Calculated properties

With rMS-RPBEl, we obtain for tetragonal Fe5Pt3Ni2 (No. 123) a DOS near EF (about ±0.4 eV) of 0.676 states/eV per atom, a DOS spin polarization near EF of -46.36 % and a max. atomic spin moment ms of 2.979 Bohr magnetons.